Computed values

At the optB88-vdW//r2SCAN+rVV10 level, the reaction HfCp2Cl2 → C10H9Cl2Hf* + H* (by C-H scission; HfCp2Cl2 = dichlorobis(cyclopentadienyl)hafnium) at a full inhibitor layer of acetylacetone (enol) (bound by Hacac → C5H7O2* + ½ H2; 2.5 per nm²) on bare Ru(0001) (1.57 nm² cell) (remark: not checked against measurements; an unconfirmed saddle; the inhibitors move aside, over an unknown barrier) shows an energy of the transition state with respect to the separated reactants of 0.81 eV, an activation barrier from the adsorbed state of 1.94 eV and a transition-state energy difference between the inhibited and uninhibited surfaces (inhibited − uninhibited, each at its best site) of 2.19 eV.
According to HSE06 on r2SCAN geometries, an In atom (neighbours O at 2.04, 2.07, 2.14 and 2.14 Å; H at 2.43 Å; nearest metal Ga at 3.25 Å; 2.43 Å from the defect) at interstitial H (charge 0; as H on metal; nearest metals Ga at 1.9 Å, In at 2.4 Å, In at 2.5 Å, In at 2.6 Å and Ga at 2.9 Å) in a-In–Ga–Zn–O with cation ratio In:Ga:Zn = 3:2:1 (remark: a learned potential made the glass; this method's Ga and In couplings were 30 to 70% too small in two measured radicals; the isotropic part lacks core polarization; this form is never the stable one in HSE06) has an isotropic hyperfine constant A_iso of ¹¹⁵In of -129 MHz, a smallest-magnitude principal value of the ¹¹⁵In hyperfine tensor of -128 MHz, an intermediate-magnitude principal value of the ¹¹⁵In hyperfine tensor of -130 MHz and a largest-magnitude eigenvalue of the In-115 hyperfine matrix of -131 MHz.
At the PBE0-D3(BJ)/SMD//B3LYP-D4 level, the scission of the Si-N bond of SiF3-NHSiH3 (a Si3N4 model cluster) by H2PO4⁻ in aqueous solution (3 added explicit waters, c(etchant) = 1 mol/L, along the associative path) (remark: this method missed its lab check; the change with temperature is unreliable; ωB97M-V's Si-N barriers are far below those from measured etch rates) shows a log10(k_Eyring/s⁻¹) per bond at 80 °C with 1 mol/L etchant of 7.4 and a log10(k_Eyring/s⁻¹) per bond at 160 °C with 1 mol/L etchant of 7.4.
According to transition-state theory on ωB97M-V//r2SCAN+rVV10, the reaction O-H* + HfCl4 → O-HfCl3* + HCl (first ligand exchange) on α-cristobalite SiO2(101) with 2.4 OSiMe3 and 2.4 OH per nm² (surface supercell of 1.63 nm²) (remark: r2SCAN+rVV10 missed its lab check on barriers; the products lie above the transition state) has a log10 of the gas-surface reaction rate in s⁻¹ per free site at a reactant gas pressure of 1 Torr and 200 °C of 4.4, a log10 of the gas-surface reaction rate in s⁻¹ per free site at a reactant gas pressure of 1 Torr and 300 °C of 3.7, a log10 of the gas-surface reaction rate in s⁻¹ per free site at a reactant gas pressure of 1 Torr and 400 °C of 3.2, a log10(k/s⁻¹) from the adsorbed state at 100 °C of 3.9, a log10(k/s⁻¹) from the adsorbed state at 200 °C of 5.8 and a log10(k/s⁻¹) from the adsorbed state at 300 °C of 7.0.
At the r2SCAN level, a substitutional Hg impurity in diamond (C) (lowest-energy structure taken separately for each charge) (remark: the spin is unsure) shows a relaxation volume of the defect with charge 0 of 17.1 Å3, a biaxial strain coefficient of the defect formation energy ((001) plane, tensile positive), lowest value over all orientations, charge state 0 of -918 meV/%, a biaxial strain coefficient of the defect formation energy ((001) plane, tensile positive), highest value over all orientations, charge state 0 of -830 meV/%, a strain sensitivity of the defect formation energy under [110] uniaxial tensile stress, signed minimum over orientations (q = 0) of -531 meV/% and a strain derivative of the defect formation energy for uniaxial stress along [110] (tensile strain positive), charge state 0, maximum over defect orientations of -375 meV/%.
According to r2SCAN+rVV10, free-standing α-Al2O3 in the corundum structure (R-3c, (10-10) slab, thickness = 12 cation layers) (H2O adsorbed on both surfaces at 9 per 62 Å² each, indexed to lattice parameters 4.8, 4.8 and 13.0 Å) (remark: not checked against measurements) has an interlayer relaxation between cation layers 1 and 2 relative to the bulk (numbered from the surface, averaged over both faces) of 2.7 %, an interlayer relaxation between cation layers 2 and 3 relative to the bulk (numbered from the surface, averaged over both faces) of -1.4 %, an interlayer relaxation between cation layers 3 and 4 relative to the bulk (numbered from the surface, averaged over both faces) of 0.9 %, an interlayer relaxation between cation layers 4 and 5 relative to the bulk (numbered from the surface, averaged over both faces) of -0.5 %, an interlayer relaxation between cation layers 5 and 6 relative to the bulk (numbered from the surface, averaged over both faces) of 0.3 % and an interlayer relaxation between cation layers 6 and 7 relative to the bulk (numbered from the surface, averaged over both faces) of -0.2 %.
According to B2GP-PLYP-D3(BJ)//ωB97X-D3(BJ), the gas-phase dissociative ionization e⁻ + GaF2I → GaFI⁺ + F + 2 e⁻ (remark: not checked against measurements) has a thermochemical reaction threshold ΔE(0 K) of 13.15 eV.
According to r2SCAN-D4//PBE0-D3(BJ), the gas-phase reaction Hf(iPr)(NMe2)3 → HfH(NMe2)3 + propene (remark: not checked against measurements) has a single-step barrier height in enthalpy at 298 K of 127.0 kJ mol⁻¹.
According to B3LYP-D4/C-PCM with no outer waters, the [Ru(NH3)2(H2O)4]²⁺ complex in water (octahedral, S = 0) has a Ru–N(NH3) distance of 2.102 Å, a shortest ruthenium–water bond length of 2.145 Å and a longest Ru–OH2 bond length of 2.191 Å.
According to rev-vdW-DF2, the reaction Co(iPr-amd)* → Co(CH3CH(CH3)NC(CH2)NCH(CH3)CH3)* + H* on Si-terminated CoSi2(111) (iPr-amd: N,N'-diisopropylacetamidinate) has a C-H separation at the saddle point for the dissociating bond of 1.65 Å, an abs(ν_imag) at the TS, rigid slab of 1020 1/cm, a Bader charge on the adsorbate in the transition state (net) of -0.78 e and a ΔZPE‡ (forward) of -0.24 eV.
At the ωB97M-V/SMD//B3LYP-D4 level, the aqueous cleavage of the Ga-O bond of Ga(OH)2(H2O)-OSn(OH)3 (a cluster model of an oxide of In, Ga, Zn or Sn, such as IGZO or ITO) by H2O2 (keeping its O-O bond) (3 additional explicit waters, etchant concentration 1 mol/L, via initial coordination of the entering group to the metal) (remark: this method missed its lab check; the change with temperature is unreliable; the metal has fewer neighbors than in many solids, so may react far more easily than its film; the metal may hold too few waters; ωB97M-V's barriers on metals are below measured ones; forms with a further bridge, which can be much lower, were left out) shows a ΔG‡(80 °C, largest rise from reactants or any earlier minimum) of 60.0 kJ mol⁻¹ and a log10(k_Eyring/s⁻¹) per bond at 80 °C with 1 mol/L etchant of 4.0.
At the PBEsol on rescaled r2SCAN geometries level, a free-standing 3.06 nm thick (100) film of Al3Sc (space group Pm-3m, cubic) (15-atomic-layer slab with two Al-terminated surfaces) (remark: not checked against measurements) shows an energy per atom relative to the bulk crystal at 0 K (excess atoms referenced to Al metal) of 0.091 eV/atom and a 0 K surface excess energy per nominal area with a metallic Al reservoir for off-stoichiometric atoms of 1.32 J/m2.
At the r2SCAN-D4//ωB97X-D3(BJ) level, the gas-phase dissociative electron attachment e⁻ + Al(vinyl)Cl → Al(vinyl) + Cl⁻ (remark: not checked against measurements) shows a thermochemical reaction threshold ΔE(0 K) of 0.33 eV.
At the DD-RSH-CAM level, Ir on In's site in bixbyite In2O3 (space group Ia-3) (on the 8a site with 6 O neighbours at a mean 2.18 Å) (remark: the carriers may be the host's own; a charge may not be stable; a further charge may be stable) shows a max. stable charge state q of 4 e.
According to B2GP-PLYP-D3(BJ)//ωB97X-D3(BJ), the gas-phase ion-pair process e⁻ + In(SiH3)3 → In(SiH3)2⁺ + SiH3⁻ + e⁻ (remark: not checked against measurements) has a thermochemical reaction threshold ΔE(0 K) of 7.29 eV.
According to r2SCAN with HSE06 band edges, a Ca atom occupying a Ga lattice site in ZnInGaO4 (space group R3m, rhombohedral) (μi = μi(pure element) for every species) (remark: not checked against measurements) has a formation energy (EF = Eg/2) of -0.04 eV and an equilibrium charge state for a mid-gap Fermi level of -1 e.